First-principles data

| Crystal | Space group | Case | Theory | Remark | Result |
|---|---|---|---|---|---|
| SrCu3 | R-3m | - | HSE | - | calculated band gap 0.00 eV |
| PdPtNi6B4 | Amm2 | - | WC | - | density of states within about 0.4 eV of the Fermi level 0.614 states/eV per atom |
| Cs2Al2P2S | C2/m | (010) surface, 9.9 Å film | LDA | - | calculated band gap 1.48 eV |
| Nb2TiSnS8 | - | Vac_Nb× (site 1 of 2) in a sheet, supercell size: 36 atoms, reference: pure elements | GGA-PBEsol | - | formation energy 4.55 eV |
| KCsS | P4/nmm | - | PET-MAD-S 1.6+D3(BJ) (machine-learned potential) | without LO-TO splitting | highest zone-center phonon frequency 190 cm-1 |
| Zn2CdSTe2 | P3m1 | - | LDA | - | calculated band gap 0.45 eV |
| Zn2CdMg2Se5 (1 0 0) surface | Imm2 | 8.2 Å slab | HISS | doubtful: it includes the strain energy of another functional's geometry | surface energy 0.43 J/m2 |
| Zn2Cr3AlSe8 | R-3m | neutral Zn vacancy, 28-atom cell | HSE | doubtful: the moment doesn't fit the electron count, so bands are partly filled on this k-mesh | calculated widest gap near the Fermi level 1.025 eV; calculated gap between filled and empty levels 0.000 eV; net spin moment of the cell 16.25 μB; largest spin moment on one atom 3.175 μB |